## LaCo6Ge4 (P-6m2)
r2SCAN results
n(La 5d) per atom summed over filled states: 2.5
occupied La 5d band center relative to the Fermi level: -2.91 eV
n(La 4f) per atom summed over filled states: 0.2
occupied La 4f band center relative to the Fermi level: -1.77 eV
n(Co 3d) per atom summed over filled states: 7.9
occupied Co 3d band center relative to the Fermi level: -1.89 eV

## SrRuF6 (P-1)
r2SCAN results
pressure derivative of the band gap: -12.9 meV/GPa
theoretical volume deformation potential of the band gap aV: 0.66 eV
theoretical direct-gap volume deformation potential aV: 0.34 eV
d(log moment)/d(log volume): 0.00
bulk modulus (K): 51.0 GPa

## NbMnP (P21/m)
r2SCAN results
average Bader charge of Nb: 1.13 e
average Bader charge of Mn: 0.37 e
average Bader charge of P: -1.50 e

## Ba2CuAu3Sn4 (P-4m2)
r2SCAN results
average Bader charge of Ba: 1.31 e
average Bader charge of Cu: -0.24 e
average Bader charge of Au: -1.04 e
average Bader charge of Sn: 0.18 e

## Ce2CdN2Se2 (P42/nmc)
r2SCAN results
⟨V_Bader⟩(Ce): 18.0 Å^3
⟨V_Bader⟩(Cd): 21.3 Å^3
⟨V_Bader⟩(N): 12.6 Å^3
⟨V_Bader⟩(Se): 31.9 Å^3

## SrScS2 (R-3m)
r2SCAN results
ΔEf: -2.21 eV/atom

## palladium(III) oxide (C2/m)
HSE06 results
theoretical band gap: 0.53 eV

## Sc2MgZn8 (Immm)
r2SCAN results
⟨V_Bader⟩(Sc): 11.5 Å^3
⟨V_Bader⟩(Mg): 7.2 Å^3
⟨V_Bader⟩(Zn): 19.0 Å^3

## SrZrPd2Sb2 (P-3m1)
r2SCAN results
colour parameter L*: 71
CIELAB red-green coordinate a*: 4
CIELAB yellow-blue coordinate b*: 3
CIELAB chroma C*: 5

## Ca(SH)Br (P63mc)
r2SCAN+rVV10 results
⟨V_Bader⟩(Ca): 13.9 Å^3
⟨V_Bader⟩(H): 6.8 Å^3
⟨V_Bader⟩(S): 34.1 Å^3
⟨V_Bader⟩(Br): 41.5 Å^3

## Pd8CuTe2 (Immm)
r2SCAN results
volume-specific absorption cross-section σ_abs/V of a small sphere in H₂O (400–700 nm): 20 μm²/μm³
volume-specific absorption cross-section σ_abs/V of a small sphere in H₂O (700–1350 nm): 4.2 μm²/μm³

## TlYIn2I6 (R3)
r2SCAN+rVV10 results
⟨V_Bader⟩(Tl): 33.1 Å^3
⟨V_Bader⟩(Y): 16.1 Å^3
⟨V_Bader⟩(In): 33.8 Å^3
⟨V_Bader⟩(I): 52.2 Å^3

## Zr4ZnAs (P4/mcc)
r2SCAN results
free-carrier plasma energy without interband screening: 3.13 eV
minimum principal-axis bare plasma energy ħω_p,min: 2.92 eV
first (lowest) plasmon energy: 17.13 eV
solar absorptance of an opaque sample: 42 %
daylight transmittance of a 10 nm film: 23 %
energy width ΔE of the hyperbolic window: 0.00 eV

## SrAl2Si2O8 (C2/c)
r2SCAN results
electron DOS mass mde: 0.47 mₑ
effective density of states in the conduction band at 300 K: 8.1e+18 cm⁻³
energy distance from the lowest conduction band to the next: 1.64 eV
mh: 13 mₑ
density of states effective mass of holes: 15 mₑ
effective DOS Nv (T = 300 K): 1.4e+21 cm⁻³

## Ca6Zn5Si (Cmmm)
r2SCAN results
incompressibility: 39 GPa

## Hf4CoPd (P4/mcc)
r2SCAN results
density of electronic states at εF: 0.93 per eV per atom